First-principles data

Crystal	Space group	Theory	Remark	Mixing energy relative to InS and InSe in the R-3m structure [meV per atom]
monoclinic ordered InSe$_{0.75}$S$_{0.25}$	Pm, monoclinic	vdW-DF-C09	-	3.612
monoclinic ordered InSe$_{0.5}$S$_{0.5}$	P2/m, monoclinic	optB88-vdW	doubtful: it includes the strain energy of another functional's geometry	2.811